First-principles data

r2SCAN gives wurtzite-derived Zn$_2$SbN$_3$ (space group #36) a high-frequency dielectric constant ε$_∞$ (r2SCAN) of 7.39.

r2SCAN+rVV10 predicts that Ba$_4$P$_3$ (space group #55) has a compression modulus of 35 GPa.

r2SCAN predicts that the (010) surface of SrZnFe(PO4)2 (space group P-1) has an E$_{surf}$ of 0.47 J/m^2.

r2SCAN gives a (0 0 1) slab of Ni$_2$YGe$_3$ (space group #139) (spin-unpolarized) an E$_{surf}$ of 1.40 J/m^2.

r2SCAN gives a neutral Mg vacancy in Mg3Ir2In2 (space group R-3m) a change in total supercell magnetisation on introducing a vacancy of 0.00 μB.

HSE06 gives VHfO$_4$ (space group #13) a calculated minimum direct band gap of 2.94 eV.

derived from HSE06, and from the study of doping limits (r2SCAN, against HSE06's band edges) predicts that IrSnSe (space group #61) has a separation of the n-type and p-type Fermi-level pinning energies of 1.63 eV.

PBEsol predicts that PbPt$_5$Si (space group #123) has a total magnetic moment per atom of 0.00 μ_B/atom.

r2SCAN predicts that Ca$_4$Li$_2$Si$_4$O$_{13}$ (space group #2) has a heat of formation of -3.15 eV per atom.

r2SCAN+rVV10, against HSE06's band edges predicts that Zn on In's site in defect chalcopyrite HgIn2Te4 (space group I-4) has a deepest defect level measured from the nearest band edge of 0.12 eV, a donor ionisation energy (E$_C$ − E$_D$) of 1.19 eV and an acceptor transition level relative to the valence band maximum of 0.12 eV.

the study of doping limits (r2SCAN, against HSE06's band edges) predicts that ordered Mg$_{0.5}$Cd$_{0.5}$Se (space group #33) has a p-type doping limit above the VBM of 0.07 eV and an n-type pinning energy below the CBM of -0.49 eV.

r2SCAN0 predicts that orthorhombic perovskite ScYO$_3$ has a V/N of 12.1 Å³ per atom.

r2SCAN+rVV10 gives Li2FeI4 (space group P-42m) a compression modulus of 14 GPa.

r2SCAN gives AuZn$_{15}$O$_{12}$S$_4$ (space group #8) a heat of formation of -1.28 eV per atom.

r2SCAN gives Ca7CoPt24O48 (space group Cmmm) an elastic shear modulus of 74 GPa and a Young's modulus (Y) of 198 GPa.

r2SCAN gives the point defect Be$_\text{i}$ in ordered Hf$_{0.5}$Ti$_{0.5}$Pd$_3$ (space group #194) a binding energy (BE) of one additional Be atom of -1.18 eV, a partial atomic volume of a single added Be atom of 11.9 Å³ and a net cell magnetic moment change ΔM for one added Be atom of 0.00 μB.